DFT results

monoclinic Zn2C2P3N (space group Cc) / r2SCAN / average volume per atom: 20.4 Å³/atom